Computed values

| Crystal | Symmetry | Method | Result |
|---|---|---|---|
| Ca8Sn2Ge | #12 | DFT (r2SCAN) | magnetic moment on the germanium atom 0.03 μ_B |
| CrTe2 | Cmce | r2SCAN+rVV10 | magnetic moment on the chromium atom 2.96 μ_B; magnetic moment on the tellurium atom -0.19 μ_B |
| YbFe4Cm3O12 | #6 | r2SCAN+U | magnetic moment on the ytterbium atom -0.90 μ_B |
| Mg2CoV2O8 | Cmce | r2SCAN+U | magnetic moment on the cobalt atom 2.59 μ_B; magnetic moment on the vanadium atom 0.04 μ_B |
| VCrFe14 | #65 | DFT (r2SCAN) | magnetic moment on the vanadium atom -1.70 μ_B; magnetic moment on the chromium atom -2.53 μ_B |
| K2NiPt3O6 | R-3m | r2SCAN+U | magnetic moment on the nickel atom 1.68 μ_B; magnetic moment on the platinum atom 0.37 μ_B; magnetic moment on the oxygen atom 0.12 μ_B |
| CsK2MnCl6 | #14 | r2SCAN+U+rVV10 | magnetic moment on the manganese atom 3.79 μ_B |
| RuRh4Pd | #123 | DFT (r2SCAN) | magnetic moment on the ruthenium atom -0.11 μ_B; magnetic moment on the palladium atom 0.18 μ_B |
| Y4ZnC2Bi | #187 | DFT (r2SCAN) | magnetic moment on the zinc atom 0.20 μ_B |
| spinel CdCr2Se4 | - | DFT (r2SCAN) | magnetic moment on the chromium atom 2.96 μ_B; magnetic moment on the selenium atom -0.10 μ_B |
| Cs2Np2SeS3 | #156 | r2SCAN+rVV10 | magnetic moment on the selenium atom -0.04 μ_B |
| Rb3Cr2SnBr9 | P-3m1 | r2SCAN+U+rVV10 | magnetic moment on the chromium atom 3.69 μ_B |
| U6Fe16Si7 | #225 | DFT (r2SCAN) | magnetic moment on the uranium atom -2.09 μ_B |
| Rb2CrU2Se6 | #12 | r2SCAN+rVV10 | magnetic moment on the chromium atom 3.15 μ_B; magnetic moment on the uranium atom 2.30 μ_B |
| Au2ReCl8 | #2 | r2SCAN+rVV10 | magnetic moment on the gold atom -0.17 μ_B; magnetic moment on the rhenium atom 1.17 μ_B |
| La4CoRh | #12 | DFT (r2SCAN) | magnetic moment on the cobalt atom 0.09 μ_B |
| Na4CeNp3Te8 | #166 | r2SCAN+rVV10 | magnetic moment on the cerium atom 1.04 μ_B; magnetic moment on the neptunium atom 3.85 μ_B |
| BaMnRuP2 | #119 | DFT (r2SCAN) | magnetic moment on the manganese atom 2.84 μ_B; magnetic moment on the ruthenium atom -0.30 μ_B; magnetic moment on the phosphorus atom -0.09 μ_B |
| La4GaSbO | #63 | r2SCAN+rVV10 | magnetic moment on the gallium atom -0.06 μ_B |
| La3ScIn2 | #72 | DFT (r2SCAN) | magnetic moment on the scandium atom 0.46 μ_B; magnetic moment on the indium atom -0.06 μ_B |
| C28H34CoN4O12 | P-1 | r2SCAN+rVV10 | magnetic moment on the cobalt atom 2.59 μ_B |
| PbPuF6 | #166 | r2SCAN+U | magnetic moment on the plutonium atom 3.52 μ_B |
| ZrV6Sn4 | #166 | DFT (r2SCAN) | magnetic moment on the zirconium atom -0.03 μ_B |
| Li3Mn(PO4)2 | #15 | r2SCAN+U | magnetic moment on the manganese atom 3.28 μ_B |
| Rb2Ag2F5 | #123 | DFT (r2SCAN) | magnetic moment on the silver atom 0.08 μ_B |
| RbGd(SeO4)2 | #12 | DFT (r2SCAN) | magnetic moment on the gadolinium atom 6.85 μ_B |
| PaPu2F12 | #12 | r2SCAN+U | magnetic moment on the protactinium atom 0.04 μ_B |
| TiTaMnFe | P4mm | DFT (r2SCAN) | magnetic moment on the titanium atom -0.20 μ_B; magnetic moment on the tantalum atom -0.11 μ_B; magnetic moment on the manganese atom -0.07 μ_B; magnetic moment on the iron atom 0.79 μ_B |
| C8H12CuN4O6V2 | P21/c | r2SCAN+rVV10 | magnetic moment on the copper atom 0.65 μ_B |
| K3NpCl7 | #8 | r2SCAN+rVV10 | magnetic moment on the neptunium atom 2.88 μ_B |
| FeRh6B3 | Cm | DFT (r2SCAN) | magnetic moment on the iron atom 3.08 μ_B |
| FeNi3Rh | #63 | DFT (r2SCAN) | magnetic moment on the iron atom 3.16 μ_B; magnetic moment on the rhodium atom 0.77 μ_B |